Calculated properties

PBEsol run on Si: silicon with 1 B and 1 Si added, structure cfa2c6 finished: energy relative to the starting structure = -0.27 eV
PBEsol run on HfO2: monoclinic HfO2 with 2 N and 1 O added, structure efdc2d finished: energy relative to the starting structure = -3.51 eV